Simulation summary

With r2SCAN molecular dynamics, we obtain for one impact of a neutral 25 eV Xe atom on fluorinated monoclinic HfO<sub>2</sub>(-111) surface with 18.3 F atoms per nm² (0° off-normal, 0 K slab, initial line of flight 1.14 Å from F (1.0 Å above z = 0) and 1.30 Å from Hf (0.5 Å below), depth z positive into the slab from the outermost host atom) (remark: the total energy wasn't well conserved; one trajectory, not a mean) a kinetic energy (KE) of the bombarding particle after 66.1 fs of 6.04 eV, a kinetic energy (KE) of the bombarding particle after 90.1 fs of 2.87 eV, a kinetic energy (KE) of the bombarding particle after 165.1 fs of 2.70 eV, a kinetic energy (KE) of the bombarding particle after 222.1 fs of 3.80 eV, a kinetic energy (KE) of the bombarding particle after 249.1 fs of 4.02 eV and a kinetic energy (KE) of the bombarding particle after 303.1 fs of 4.08 eV.
With LAK on r2SCAN geometries, we obtain for an H atom (neighbours Ga at 1.63 Å (which has 2 O), In at 2.14 Å (5 O), In at 2.43 Å (5 O); nearest O at 2.57 and 2.63 Å) at an O vacancy holding one H (charge 0; as H on metal; the missing O was bonded to 3 In and 1 Ga; nearest metals Ga at 1.7 Å, In at 2.2 Å, In at 2.7 Å, In at 2.8 Å and Ga at 3.5 Å) in In-Ga-O in the amorphous phase (In:Ga at. ratio 1:1) (remark: not checked against measurements; a learned potential made the glass; this form is never the stable one in HSE06) an isotropic ¹H HFCC of 125 MHz, a smallest-magnitude principal value of the ¹H hyperfine tensor of 120 MHz, a ¹H A-tensor principal value (middle by absolute value) of 123 MHz and a largest-magnitude principal value of the ¹H hyperfine tensor of 133 MHz.
With rev-vdW-DF2, we obtain for the band of the Mo-Cl stretch of Cl bonded to Mo (3 modes per cell) at the reacting site after the step O-H* + MoCl5 → O-MoCl4* + HCl on hydroxyl-terminated α-Al<sub>2</sub>O<sub>3</sub>(0001) (15.3 μ-OH/nm²) (1.4 nm² surface cell) (remark: the product may have lower forms) a bond length averaged over the stretching bonds of 2.342 angstrom.
Calculations on thermal atomic layer deposition of Rh on Rh(100) using [RhCl(PF3)2]2 and O3 (doses: 10 Pa for 2 s then 100 Pa for 10 s, with 5 s purges) with a mean-field microkinetic model on RPBE//rev-vdW-DF2 (worse than guessing on published processes) (remark: this model missed its lab check; saturation is unsure, as dense layers rebuild the surface) yield a T<sub>min</sub> of the ALD window (scan range 50–400 °C) of 275 °C.
Calculations on the etch step *Al + *OH + HF(g) + HF(g) → *Al-F + HF(g) + H2O(g) (HF turning OH into H2O, with a second HF as the proton's relay) on AlN(10-10) surface with one OH on every surface Al atom and one H on every surface N atom (cell area 0.93 nm²) with r2SCAN+rVV10 (remark: the surface is metastable, as it has a lower form) yield a highest occupied level of the slab relative to the vacuum level before reaction of -6.95 eV, a lowest unoccupied level of the slab relative to the vacuum level before reaction of -1.85 eV and a Δμ<sub>⊥</sub> per cell (initial surface → TS, outward positive) of -0.18 e Å.
Calculations on interstitial O next to interstitial O in InGaZnO4 (P2/m) (with its cations ordered, net spin 1 μB at charge -1 and 0 μB at charge -2) with DD-r2SCAN (remark: one charge is never the lowest (negative U); the pair isn't bound at some charges; such barriers missed their lab check, and real ones can be far lower) yield an electron capture barrier E<sub>b</sub> (classical, CCD, initial charge state q = -1) of 0.00 eV, a Marcus barrier height for electron trapping at the defect with charge -1 of 0.00 eV and an E<sub>b</sub> (Marcus), hole capture, q = -2 of 0.33 eV.
With RPBE//rev-vdW-DF2, we obtain for the reaction SiH2I2* → SiH2I* + I* on Si-terminated tetragonal MoSi2(112) precovered with 14.5 F per nm² (1.24 nm² cell) (remark: the layer has a lower arrangement that the search missed; the surface itself rearranges; the layer rearranges into a higher form than its reference, and a lower one may exist; may include a further rebuilding of the surface; only an estimate, as no saddle converged) an E<sub>a</sub>,app (from the gas-phase reactant) of 5.84 eV and a ΔΔE_TS (covered − clean, each vs. gas phase) of 5.48 eV.
With RPBE//rev-vdW-DF2, we obtain for the dissociation of adsorbed Ta(CH<sub>3</sub>O)<sub>4</sub> to adsorbed Ta(CH<sub>3</sub>O)<sub>3</sub> and CH<sub>3</sub>O on N-terminated ε-TaN(10-11) an energy barrier for the surface reaction from the adsorbed initial state of 0.49 eV.
Calculations on Ga at the Si position next to Ga at the Si position in α-quartz SiO<sub>2</sub> (P3<sub>2</sub>21) (global-minimum configuration found for each charge state) with DFT (r2SCAN) (remark: the supercell may bias an open shell's anisotropy; not checked against measurements) yield a sensitivity of the defect formation energy to biaxial tensile strain in the (001) plane, charge state -1, electron chemical potential at the VBM of -87 meV/%, a dE_f/dε for uniaxial stress ∥ [100] (ε > 0 in tension, q = -1, E<sub>F</sub> = E<sub>VBM</sub>, min. over orientations) of -55 meV/% and a max ∂E<sub>form</sub>/∂ε for [100] uniaxial stress, tension positive, maximum taken over orientations, charge state q = -1, ε<sub>F</sub> = VBM of -25 meV/%.
With HSE06-D3(BJ)//r2SCAN+rVV10, we obtain for the reaction In (adatom) + Si (top layer) → In (top layer) + Si (adatom) (an adatom's exchange into the top layer) on clean Si(001)-2×1, strained by +1.5% in its plane (2.44 nm² cell) (remark: not checked against measurements; its electronic state is in doubt) an energy of the products relative to the reactants of 0.61 eV.
With CCSD(T)//ωB97X-D3(BJ), we obtain for RhH(CO)<sub>3</sub> + CH<sub>3</sub>CH<sub>2</sub>I → RhH(C<sub>2</sub>H<sub>5</sub>)I(CO)<sub>3</sub> (gas phase, oxidative addition) (remark: the same calculation in ωB97M-V missed its lab check on activation energies; backside and radical paths weren't searched; its basis overbinds saddles with such heavy atoms, so the barrier is probably too low) a ΔH‡ (298 K, singlet path, vs. separated reactants) of 104.1 kJ/mol.
Calculations on a Ge atom (bonded to 4 Si at 2.39 to 2.42 Å; 3.8 Å from the defect's centre; 6.2 Å into the Si0.75Ge0.25 from the other interface) at a Ge vacancy (charge -1; spin moment 1 μB; 7.6 Å into the Si0.75Ge0.25 from the interface) in a stack of pseudomorphic Si<sub>0.75</sub>Ge<sub>0.25</sub>/Si(001) with r2SCAN ΔSCF on HSE06 geometries (remark: atoms' shifts narrowly missed their lab check; one small model of the interface; the mean of any spin-split line) yield an E<sub>B</sub>(Ge 2p) − ⟨E<sub>B</sub>⟩(Ge 2p inside defect-free Si<sub>0.75</sub>Ge<sub>0.25</sub>) of -0.32 eV.